DFT results

[GGA-PBEsol] ScInGa2O6 (R3), -1.5% biaxial strain in the (0001) plane: computed energy band gap = 2.9 eV